{"compound": "Ru2ZnSi", "space_group": "Fm-3m", "system": "99Ru Mössbauer spectrum", "method": "r2SCAN", "Ru isomer shift δ (vs. Ru metal) [mm/s]": -0.49, "Ru quadrupole coupling constant [mm/s]": 0.00}
{"compound": "Ru2CrGa", "space_group": "P4/mmm", "system": "99Ru Mössbauer spectrum", "method": "r2SCAN", "Ru isomer shift δ (vs. Ru metal) [mm/s]": -0.26}
{"compound": "Ba2PrRuO6", "space_group": "C2/m", "system": "99Ru Mössbauer spectrum", "method": "r2SCAN", "Ru isomer shift δ (vs. Ru metal) [mm/s]": 0.09, "Ru quadrupole coupling constant [mm/s]": 0.02, "electric field gradient (EFG) V_zz at ruthenium nuclei [×10²¹ V/m²]": 0.32, "asymmetry parameter η of the Ru EFG tensor": 0.15}
{"compound": "La6RuPt2", "space_group": "P21/c", "system": "99Ru Mössbauer spectrum", "method": "r2SCAN", "Ru isomer shift δ (vs. Ru metal) [mm/s]": 0.46, "Ru quadrupole coupling constant [mm/s]": 0.17, "electric field gradient (EFG) V_zz at ruthenium nuclei [×10²¹ V/m²]": 2.19, "asymmetry parameter η of the Ru EFG tensor": 0.76}